With r2SCAN+rVV10, we obtain for CrAsS2 [C2/m, No. 12] a magnetic moment of 0.0 μ_B/atom.
Calculations on LaMn2GeSi [I4mm, No. 107] (FM state) with WC yield a magnetic moment of 0.7 μ_B/atom.
Calculations on VH4 [C2/c] (on the lattice of SnH4) with SCAN+rVV10 yield a magnetic moment of 0.2 μ_B/atom.
With PBEsol+SOC, we obtain for beta-NiMn a magnetic moment of 2.1 μ_B/atom.
Calculations on MnPt7 [Cmmm] (+1.5% biaxial strain in the (001) plane, other dimensions held) with DFT-r2SCAN yield a magnetic moment of 0.7 μ_B/atom.
Calculations on UGeS [I4/mmm, No. 139] with DFT-r2SCAN yield a magnetic moment of 0.8 μ_B/atom.
With DFT-r2SCAN, we obtain for Ba2RuNbO6 [P4/mmm, No. 123] (P4/mmm atomic arrangement with 33% mixed pairs) a magnetic moment of 0.1 μ_B/atom.
With SOGGA, we obtain for Ni5Cu7 [P3m1, No. 156] (at 4.5 GPa) a magnetic moment of 0.2 μ_B/atom.
Calculations on L21 ZrCo2Ga ((001) biaxial strain, ε = -2%) with rMS-RPBEl yield a magnetic moment of 0.3 μ_B/atom.
With DFT-PBEsol, we obtain for nickel molybdate (NiMoO4) [Cmcm, No. 63] (AFM ↑↓↑↓) a magnetic moment of 0.0 μ_B/atom.
With DFT-r2SCAN, we obtain for CrPd8 [I4/mmm] (spins alternating (110) planes) a magnetic moment of 0.0 μ_B/atom.
Calculations on B2 CoFe [Pm-3m, No. 221] (uniaxially strained by -0.8% along [001]) with DFT-PBEsol yield a magnetic moment of 2.2 μ_B/atom. Measurements on unstrained CoFe (ordered CsCl type, Pm-3m) find a saturation moment per atom of 2.5 μB (298 K, atomically ordered, approximate value).